When an O atom (bonded to 3 In and 1 Ga; 3.90 Å from the defect) at an O vacancy holding two H (charge +2; as one H on metal and a hydroxyl; the missing O was bonded to 2 In and 1 Ga; nearest metals Ga at 1.8 Å, In at 2.1 Å, In at 2.5 Å, Ga at 2.9 Å and Zn at 3.1 Å) in amorphous oxide with a metal composition of In:Ga:Zn = 2:3:1 is calculated with HSE06 on r²SCAN geometries (remark: such values missed their lab check; a learned potential made the glass), the quadrupole coupling C_Q of ¹⁷O is -1.08 MHz.

When an ordered monolayer of the phosphonic acid C7H9O3P (R-PO(OH)2 → RPO3H* + ½ H2, R = benzyl) on (111) face of bare rhodium (4.02 molecules/nm², 2 per cell) is calculated with BEEF-vdW on rev-vdW-DF2 geometries (remark: this kind of calculation missed its lab check; such changes were mostly too negative), the change in work function on coating is -1.46 eV.

When Sb on Ga's site in CuAu-I ordered InGaAs2 in P-4m2 (an ordered alloy, in its lowest form at each charge) is calculated with DD-r²SCAN (remark: not checked against measurements), the relaxation volume (charge +1, Fermi level at the valence band top) is 20.2 Å³, the relaxation volume (charge +1, Fermi level at the conduction band bottom) is 36.2 Å³, the slope of the formation energy with tensile biaxial strain in the (001) plane (charge +1, Fermi level at the valence band top) is -132 meV/% and the slope of the formation energy with tensile strain under uniaxial stress along [100] of the tetragonal cell (charge +1, Fermi level at the valence band top) is -65 meV/%.

When the band of the bend of GeH bonded to three Ge (4 modes per cell) beside the reacting site before the step B2H6(g) → BH3* + BH3(g) (at two bonded surface atoms (bare Ge and bare Ge)) on otherwise hydrogen-covered germanium (110) face (cell area 1.4 nm²) is calculated with rev-vdW-DF2, the harmonic wavenumber (intensity-weighted mean) is 543 cm-1.

When an extra Au atom in amorphous W50Si20N30 (relaxed from the largest voids, mean over sites) is calculated with PBEsol on r²SCAN geometries (remark: the same calculation in r2SCAN missed its lab check; a learned potential made the glass; an estimate, as the glass settled further at some sites; single hops understate the barrier to diffusion), the solution energy at the easiest hop's saddle (against bulk Au) is 2.89 eV.

We ran HISS on Mg replacing Al in rhombohedral perovskite LaAlO₃ (N↑ − N↓ equivalent to 1 μB at q = 0 and 0 μB at q = -1) (remark: from an extrapolated curve; such barriers missed their lab check, and real ones can be far lower) and found that its classical capture barrier from the configuration-coordinate curves (hole capture at charge -1) is 0.05 eV and its Marcus capture barrier (hole capture at charge -1) is 0.09 eV.

We ran r²SCAN on r²SCAN+rVV10 geometries on an O atom (in H3O2Si; bonded to H and O; accepting an H bond from O, donating an H bond to O) of the adsorbed product of the step O-SiH3* + H2O2 → O-SiH2(OOH)* + H2 (earlier: SiH3(NiPr2) binds at O-H and loses NiPr2 as HNiPr2) on (101) face of alpha-cristobalite SiO₂ carrying 4.9 hydroxyls per square nanometre as single silanols (coverage 0.61 × 10¹⁴ cm⁻²) (remark: the product may have lower forms; less sure, as electrons probably drifted into a level that the hole pulls down) and found that its Bader charge of O (with the core hole, counting its charge) is -0.41 e and its adsorbate's gain of Bader electrons with the core hole (which overstates the charge transfer) is 0.13.

When the recoil ejection of OH from the surface of chlorinated α-Al2O3(0001), with 5.1 terminal Cl and 5.1 bridging OH per nm² (whole OH group kicked along the outward surface normal, 3 O–Al bonds to the surface, group's O atom 2.63 Å below the topmost atom, 1.37 nm² cell, 0 K) is calculated with r²SCAN molecular dynamics (remark: not checked against measurements), the outward kinetic energy left to the OH once it has escaped (estimated after a recoil of 10.66 eV) is 0.70 eV and the outward kinetic energy left to the OH once it has escaped (estimated after a recoil of 12.62 eV) is 3.35 eV.

When TaH(CH₃)₂Cl₂ + SiH₄ → TaH₂(CH₃)Cl₂ + SiH₃CH₃ (gas-phase ligand exchange) is calculated with PW6B95-D3(BJ)//ωB97X-D3(BJ) (remark: not checked against measurements), the activation enthalpy at 298 K (from separated reactants, singlet path) is 79.0 kJ/mol.

When N at the Σ7 (111) twist grain boundary in fcc Cu (interstitial, 0.86 solute atoms per nm²) is calculated with PBEsol + Landauer transport (remark: the same calculation in r2SCAN missed its lab check on pure metals' clean boundaries; the solute changed the boundary's structure; may not be converged), the specific resistance added to the clean boundary's is 0.093 fΩ m², the specific resistance is 0.199 fΩ m², the mean electron reflection probability is 18.1 % and the Landauer conductance per area is 0.9131 ×10¹⁵ S/m².

We ran LAK on r²SCAN geometries on an In atom (with a share of the trapped electrons; neighbours O at 2.05, 2.16, 2.40 and 2.50 Å; nearest metal In at 2.78 Å; 4.28 Å from the defect) at interstitial H (charge -1; as a hydroxyl; nearest metals Ga at 2.4 Å, Ga at 2.6 Å, In at 2.6 Å, Ga at 2.7 Å and In at 3.0 Å) in amorphous In-Ga oxide (In:Ga = 1:2) (remark: such values missed their lab check, which had only other elements; a learned potential made the glass; metals trap two of the electrons, and in HSE06 such forms are almost never as stable as charge +1) and found that its quadrupole coupling C_Q of ¹¹⁵In is -489 MHz and its field-gradient asymmetry η is 0.41.

When a surface Ti atom (bonded to 5 O, and to I of the adsorbate; 1.6 Å below the adsorbate-free surface's top heavy atom; one of 3 alike) beside intact adsorbed HfI4 on hydroxylated anatase TiO2(001), with 4.7 terminal OH per nm² (coverage 0.78 per nm²) is calculated with r²SCAN on r²SCAN+rVV10 geometries (remark: the real surface's full reconstruction is left out), the Bader charge of Ti (ground state) is 2.29 e and the range of the initial-state Ti 2p3/2 shifts over the like atoms (highest less lowest) is 0.38 eV.